CaYSiBO6 (space group Cm) was studied in r2SCAN, where its formation enthalpy equals -3.29 eV atom⁻¹. ordered TaCoGe0.5Si0.5 (space group P-4m2) was studied in r2SCAN, where its shear modulus μ equals 121 GPa and its Young's modulus equals 304 GPa. Within r2SCAN, ordered K0.25Na0.75B8P9 (space group P-4m2) is found to have a calculated density of 2.82 g/cc, a decomposition energy (negative if stable) of 30 meV/atom and an atomisation energy per atom of 4.95 eV atom⁻¹. Within r2SCAN, the (210) surface plane of LuNi (space group Pnma) (spin-paired calculation) is found to have a surface energy γ of 1.37 J/m². Within r2SCAN, ordered Hf0.5Zr0.5O2 (space group P2_12_12_1) is found to have a shear modulus μ of 118 GPa and a Young's modulus of 302 GPa. Within r2SCAN, BaAl4O7 (space group Pmn2_1) is found to have a calculated energy gap of 5.08 eV. Co2AlB2 (space group Cmmm) was studied in r2SCAN, where its average volume per atom equals 8.8 Å3/atom. Within r2SCAN, MgTi4C2N3 (space group R-3m) is found to have a K0 of 249 GPa.